Simulation summary

monoclinic Sr2UCuAgS5 in Cm, #8; DFT-HSE06 (remark: doubtful: it includes the strain energy of another functional's geometry); energy of mixing ΔE_mix (reference states: Sr2UCu2S5 and Sr2UAg2S5, both in space group C2/m) 7.044 meV per atom